Computed values

Cu2HfSb4Sr (#99) (at a pressure of 6 GPa) was studied in GGA-PBE, where its volumetric strain equals -8.157 %.
Within PBE+U, Co3O12Ru4Sr (#204) is found to have a unit-cell parameter a of 7.542 Å.
A 2D form of antimony(III) sulfide (+4.8% uniaxial strain along the shortest lattice vector) was studied in GGA-PBEsol, where its mean nearest-neighbor separation equals 2.680 Å, its geometric thickness (center to center of the outermost atoms) equals 6.353 Å, its shortest bond length from S to its first coordination sphere equals 2.629 Å, its distance from S to its farthest first-shell neighbor equals 2.883 Å and its in-plane lateral strain equals -1.401 %.
In the lab, PbS (Fm-3m) shows a band gap of 0.4 eV (galena). galena (lead sulphide) was studied in GW (G₀W₀@PBE), where its calculated E_gap equals 0.67 eV.
Within PBE+U, BaMnO6SnW (#216) is found to have a maximum atom-resolved spin moment of 4.493 μ_B.
Within GGA-PBEsol, CPb3 (Pm) is found to have a crystallographic density D_x of 9.214 g/cm3, a mean nearest-neighbor separation of 2.482 Å, a unit-cell parameter a of 7.989 Å, a b-axis lattice constant of 3.529 Å, a c of 12.16 Å and a β (conventional cell) of 92.24 deg.
Within WC, ZrTa7C8 (I4/mmm) (remark: doubtful: it includes the strain energy of another functional's geometry) is found to have an E_f of -0.77 eV per atom.
Within LDA, Ba2O6TiZr (#38) (+3.38% shear deformation between [010] and [100]) is found to have a conduction-band effective mass of 0.72 m_0.